First-principles data

## BaNiIn2 (Cmcm)
r2SCAN results
hyperbolic window width ΔE: 0.00 eV
chroma C*: 9
CIELAB L*: 78
a* (+ red, − green): -1
CIELAB yellow-blue coordinate b*: 9
minimum plasma frequency over polarization directions: 2.52 eV

## Mg<sub>5</sub>Ga<sub>3</sub> (Pnma)
r2SCAN results
hyperbolic window width ΔE: 0.00 eV
chroma C*: 0.00
CIELAB L*: 92
a* (+ red, − green): 0.00
CIELAB yellow-blue coordinate b*: 0.00
minimum plasma frequency over polarization directions: 4.69 eV

## Nb<sub>2</sub>GaC MAX phase
r2SCAN results
hyperbolic window width ΔE: 0.00 eV
chroma C*: 1
CIELAB L*: 75
a* (+ red, − green): -1
CIELAB yellow-blue coordinate b*: -1
minimum plasma frequency over polarization directions: 2.99 eV

## Mg<sub>2</sub>Rh<sub>5</sub>BeB<sub>2</sub> (P4/mbm)
r2SCAN results
hyperbolic window width ΔE: 0.00 eV
chroma C*: 5
CIELAB L*: 75
a* (+ red, − green): 4
CIELAB yellow-blue coordinate b*: 2
minimum plasma frequency over polarization directions: 3.49 eV